Relaxed structures from a DFT study of Al substituting for Ni at the coincidence interface of Si-terminated NiSi2(111) with Ta-terminated WC-type TaN(0001)

They can include metastable forms and reference structures, such as a clean host or a free molecule. Learned potentials proposed many of the starting structures, and made any amorphous part.

A slab (AlN36Ni34Si70Ta48), relaxed in r2SCAN with the first 45 atoms held:
189
Lattice="9.52 3.2978 0 -7.616 6.5957 0 0 0 37.73" pbc="T T F"
N -1.901 5.497 13.609
N 4.792 1.668 13.718
N -0.963 2.733 13.705
N 0.956 4.913 13.718
N -4.764 6.067 13.705
N 5.685 6.612 13.718
N 0.023 7.691 13.705
N 0.003 0 13.788
N 1.926 2.192 13.76
N 6.664 3.868 13.76
N 3.811 4.398 13.818
N 2.843 7.133 13.76
Ta -2.244 3.912 15.079
Ta -0.357 5.992 15.079
Ta -3.102 6.586 15.079
Ta 6.405 2.235 15.177
Ta 0.641 3.232 15.177
Ta 4.386 7.726 15.177
Ta -1.255 1.158 15.26
Ta 3.573 2.709 15.299
Ta 5.392 5.036 15.299
Ta 2.468 5.448 15.299
Ta -5.982 7.107 15.26
Ta 1.534 8.226 15.26
Si 0.003 0 17.331
Si 5.538 3.339 17.341
Si 2.03 3.431 17.341
Si 3.864 6.423 17.341
Si -1.952 3.1 17.37
Si -3.952 6.74 17.37
Si 0.2 6.652 17.37
Ni -1.901 5.497 17.716
Ni 0.037 2.179 18.001
Ni -5.744 5.477 18.001
Ni 0.003 8.835 18.001
Ni 3.757 2.242 18.319
Ni 5.705 5.429 18.319
Ni 1.97 5.522 18.319
Si -3.797 4.417 18.76
Si -0.018 4.395 18.76
Si -1.888 7.679 18.76
Si 1.878 1.1 18.882
Si 7.633 4.373 18.882
Si 1.921 7.72 18.882
Si 3.811 4.398 19.055
Al -3.492 4.939 4.429
Ta 1.586 0.554 6.502
Ta -1.256 1.097 6.505
Ta 6.346 2.211 6.504
Ta 3.5 2.76 6.508
Ta 0.644 3.288 6.502
Ta -2.185 3.819 6.501
Ta 5.397 4.945 6.503
Ta 2.532 5.5 6.507
Ta -0.309 6.049 6.492
Ta -3.164 6.641 6.499
Ta 4.404 7.682 6.508
Ta 1.582 8.239 6.505
N 0 0.004 7.976
N 4.765 1.666 7.979
N 1.905 2.201 7.976
N -0.939 2.738 7.979
N 6.665 3.846 7.976
N 3.811 4.394 7.979
N 0.962 4.949 7.971
N -1.893 5.501 7.96
N -4.766 6.054 7.969
N 5.71 6.586 7.971
N 2.846 7.141 7.985
N 0.009 7.699 7.97
Ta 1.588 0.552 9.402
Ta -1.267 1.099 9.404
Ta 6.351 2.202 9.398
Ta 3.493 2.751 9.408
Ta 0.64 3.297 9.398
Ta -2.221 3.848 9.384
Ta -5.076 4.398 9.397
Ta 5.395 4.947 9.406
Ta 2.543 5.496 9.408
Ta -0.312 6.047 9.383
Ta -3.172 6.598 9.384
Ta 1.59 8.247 9.404
N 4.764 1.659 10.844
N -0.948 2.742 10.842
N 0.962 4.942 10.844
N -1.902 5.498 10.818
N -4.763 6.049 10.841
N 5.706 6.594 10.843
N 0.008 7.7 10.841
N 0.003 0.001 10.861
N 1.911 2.197 10.858
N 6.665 3.854 10.857
N 3.811 4.398 10.868
N 2.855 7.143 10.858
Ta 1.588 0.554 12.315
Ta 6.357 2.21 12.296
Ta 3.499 2.755 12.328
Ta 0.643 3.287 12.296
Ta -2.226 3.841 12.256
Ta 8.251 4.394 12.315
Ta 5.39 4.949 12.328
Ta 2.544 5.489 12.328
Ta -0.304 6.044 12.256
Ta -3.173 6.607 12.256
Ta 4.433 7.697 12.295
Ta 1.594 8.245 12.315
Si -1.899 5.496 20.215
Si 0.003 2.195 20.357
Si -5.709 5.498 20.357
Si 0.007 8.793 20.356
Si 3.805 2.22 20.546
Si 1.931 5.492 20.546
Si 5.702 5.475 20.546
Ni -3.796 4.437 21.145
Ni -0.035 4.38 21.15
Ni -1.865 7.667 21.15
Ni 1.876 1.078 21.218
Ni 7.654 4.375 21.221
Ni 1.906 7.732 21.221
Ni 3.811 4.394 21.386
Si -1.916 3.298 21.966
Si 1.874 3.285 21.999
Si 5.741 3.272 22.001
Si -7.61 6.594 22.038
Si -3.792 6.605 21.965
Si 0.009 6.577 21.971
Si 3.821 6.628 21.995
Si 1.898 1.084 23.547
Si -3.797 4.419 23.5
Si -0.018 4.385 23.506
Si -1.879 7.679 23.507
Si 3.812 4.396 23.643
Si 7.643 4.387 23.552
Si 1.902 7.71 23.552
Ni -1.918 3.293 24.302
Ni 1.877 3.285 24.331
Ni 5.739 3.28 24.334
Ni -3.793 6.61 24.302
Ni 0.009 6.574 24.316
Ni 3.818 6.627 24.32
Ni -7.603 6.592 24.38
Si -0.021 2.2 25.123
Si 3.808 2.198 25.102
Si -5.687 5.507 25.128
Si -1.909 5.487 25.103
Si 1.914 5.496 25.102
Si 5.71 5.5 25.108
Si 0.011 8.774 25.117
Si -1.909 3.297 26.643
Si -3.803 6.594 26.642
Si 1.893 3.292 26.667
Si 5.722 3.295 26.669
Si -7.605 6.589 26.693
Si -0.005 6.583 26.656
Si 3.815 6.606 26.656
Ni -0.008 2.196 27.444
Ni 3.807 2.201 27.423
Ni -1.919 5.483 27.436
Ni 1.906 5.494 27.422
Ni 5.712 5.507 27.439
Ni 0.005 8.779 27.435
Ni -5.683 5.492 27.46
Si 1.901 1.099 28.212
Si -0.003 4.401 28.207
Si 3.811 4.393 28.204
Si 7.606 4.389 28.209
Si -1.904 7.682 28.203
Si 1.917 7.696 28.207
Si -3.804 4.39 28.359
Si -0.018 2.193 29.815
Si 3.819 2.179 29.804
Si -5.588 5.437 29.848
Si -2.011 5.417 29.834
Si 1.913 5.506 29.803
Si 5.709 5.614 29.835
Si 0.004 8.783 29.792
Ni 1.912 1.088 30.487
Ni -0.011 4.395 30.481
Ni 3.816 4.402 30.479
Ni 7.581 4.397 30.486
Ni -1.896 7.65 30.479
Ni 1.938 7.714 30.482
Si -0.019 0.018 31.19
Si -1.951 3.322 31.219
Si 1.906 3.297 31.205
Si 5.702 3.257 31.188
Si -3.807 6.536 31.222
Si 0.038 6.6 31.191
Si 3.868 6.619 31.214

A slab (AlN36Ni34Si70Ta48), relaxed in r2SCAN with the first 45 atoms held:
189
Lattice="9.52 3.2978 0 -7.616 6.5957 0 0 0 37.73" pbc="T T F"
N -1.901 5.497 13.609
N 4.792 1.668 13.718
N -0.963 2.733 13.705
N 0.956 4.913 13.718
N -4.764 6.067 13.705
N 5.685 6.612 13.718
N 0.023 7.691 13.705
N 0.003 0 13.788
N 1.926 2.192 13.76
N 6.664 3.868 13.76
N 3.811 4.398 13.818
N 2.843 7.133 13.76
Ta -2.244 3.912 15.079
Ta -0.357 5.992 15.079
Ta -3.102 6.586 15.079
Ta 6.405 2.235 15.177
Ta 0.641 3.232 15.177
Ta 4.386 7.726 15.177
Ta -1.255 1.158 15.26
Ta 3.573 2.709 15.299
Ta 5.392 5.036 15.299
Ta 2.468 5.448 15.299
Ta -5.982 7.107 15.26
Ta 1.534 8.226 15.26
Si 0.003 0 17.331
Si 5.538 3.339 17.341
Si 2.03 3.431 17.341
Si 3.864 6.423 17.341
Si -1.952 3.1 17.37
Si -3.952 6.74 17.37
Si 0.2 6.652 17.37
Ni -1.901 5.497 17.716
Ni 0.037 2.179 18.001
Ni -5.744 5.477 18.001
Ni 0.003 8.835 18.001
Ni 3.757 2.242 18.319
Ni 5.705 5.429 18.319
Ni 1.97 5.522 18.319
Si -3.797 4.417 18.76
Si -0.018 4.395 18.76
Si -1.888 7.679 18.76
Si 1.878 1.1 18.882
Si 7.633 4.373 18.882
Si 1.921 7.72 18.882
Si 3.811 4.398 19.055
Ta 1.588 0.552 6.509
Ta -1.267 1.099 6.509
Ta 6.35 2.201 6.506
Ta 3.493 2.751 6.511
Ta 0.639 3.298 6.506
Ta -2.219 3.847 6.499
Ta -5.076 4.398 6.506
Ta 5.396 4.947 6.511
Ta 2.543 5.497 6.511
Ta -0.313 6.048 6.499
Ta -3.172 6.598 6.499
Ta 1.59 8.246 6.509
N 0.003 0.001 7.983
N 4.762 1.654 7.977
N 1.908 2.2 7.982
N -0.948 2.747 7.976
N 6.666 3.85 7.982
N 3.811 4.398 7.985
N 0.958 4.946 7.977
N -1.901 5.498 7.968
N -4.76 6.048 7.976
N 5.712 6.595 7.977
N 2.858 7.145 7.982
N 0.005 7.698 7.976
Ta 1.588 0.551 9.402
Ta -1.267 1.099 9.402
Ta 6.35 2.202 9.396
Ta 3.494 2.751 9.406
Ta 0.639 3.297 9.396
Ta -2.22 3.847 9.383
Ta -5.077 4.397 9.396
Ta 5.396 4.947 9.406
Ta 2.543 5.496 9.406
Ta -0.312 6.047 9.383
Ta -3.172 6.599 9.383
Ta 1.59 8.246 9.402
N 4.764 1.66 10.845
N -0.948 2.742 10.842
N 0.962 4.942 10.844
N -1.901 5.497 10.819
N -4.764 6.049 10.842
N 5.706 6.593 10.844
N 0.008 7.701 10.842
N 0.003 0.001 10.861
N 1.912 2.198 10.858
N 6.666 3.854 10.858
N 3.811 4.398 10.869
N 2.855 7.143 10.858
Ta 1.588 0.554 12.315
Ta 6.357 2.21 12.296
Ta 3.499 2.755 12.328
Ta 0.643 3.287 12.295
Ta -2.226 3.841 12.256
Ta 8.251 4.394 12.315
Ta 5.39 4.95 12.327
Ta 2.543 5.489 12.327
Ta -0.304 6.044 12.256
Ta -3.173 6.607 12.256
Ta 4.433 7.697 12.296
Ta 1.593 8.245 12.315
Si -1.9 5.499 20.213
Si 0.004 2.196 20.356
Si -5.711 5.498 20.355
Si 0.007 8.795 20.358
Si 3.803 2.223 20.545
Si 1.93 5.493 20.545
Si 5.703 5.477 20.544
Ni -3.796 4.439 21.147
Ni 1.876 1.078 21.219
Ni -0.037 4.382 21.15
Ni 7.657 4.379 21.221
Ni -1.87 7.67 21.151
Ni 1.906 7.73 21.221
Ni 3.811 4.398 21.385
Si -1.917 3.3 21.967
Si 1.874 3.287 21.991
Si 5.742 3.276 21.996
Si -7.609 6.592 22.034
Si -3.794 6.605 21.965
Si 0.006 6.58 21.966
Si 3.821 6.63 21.995
Si 1.897 1.084 23.546
Si -3.797 4.421 23.501
Si -0.02 4.389 23.504
Si -1.882 7.684 23.506
Si 1.902 7.707 23.549
Si 3.814 4.398 23.639
Si 7.647 4.391 23.551
Ni -1.919 3.299 24.309
Ni 1.876 3.287 24.316
Ni 5.745 3.287 24.325
Ni -3.796 6.609 24.309
Ni 0.003 6.579 24.307
Ni 3.822 6.628 24.327
Ni -7.601 6.585 24.373
Si -0.016 2.196 25.104
Si 3.812 2.207 25.081
Si -5.688 5.506 25.13
Si -1.909 5.494 25.101
Si 1.907 5.498 25.082
Si 5.714 5.5 25.107
Si 0.011 8.776 25.111
Si -1.91 3.303 26.649
Si 1.894 3.294 26.649
Si -3.805 6.592 26.65
Si -0.009 6.586 26.649
Si 5.726 3.3 26.662
Si -7.601 6.585 26.688
Si 3.82 6.606 26.662
Ni -0.006 2.193 27.411
Ni 3.813 2.207 27.387
Ni -1.919 5.491 27.444
Ni 1.9 5.498 27.388
Ni 5.719 5.508 27.448
Ni 0.006 8.781 27.423
Ni -5.684 5.485 27.475
Si 1.909 1.107 28.19
Si 0.002 4.395 28.185
Si 3.802 4.397 28.182
Si 7.617 4.385 28.202
Si -1.904 7.696 28.197
Si 1.907 7.69 28.204
Si -3.798 4.39 28.332
Si 0.023 2.169 29.773
Si 3.817 2.23 29.76
Si 1.869 5.483 29.762
Si 0.001 8.784 29.783
Si -5.582 5.422 29.875
Si -2.029 5.418 29.858
Si 5.713 5.633 29.86
Ni 1.936 1.091 30.466
Ni -0.025 4.371 30.461
Ni 3.799 4.425 30.459
Ni 7.603 4.396 30.478
Ni -1.909 7.675 30.472
Ni 1.92 7.695 30.479
Si 0.001 0.012 31.189
Si 1.904 3.298 31.21
Si 5.693 3.282 31.183
Si 0.014 6.585 31.188
Si -1.873 3.271 31.287
Si -3.807 6.629 31.288
Si 3.779 6.574 31.286
Al -3.808 4.394 32.203
